Calculated properties

Compound, Symmetry, Functional, ρλ along the worst axis [×10⁻¹⁶ Ω m²]
TmPtAl, Pnma, DFT (r2SCAN), 25.9